CdTe (space group F-43m) (in compression along [100], other stresses relaxed) was studied in r2SCAN (remark: past the first instability in r2SCAN), where its distance between the Cd-Te neighbours that the load stretches most (at 30% compressive strain) equals 2.854 Å.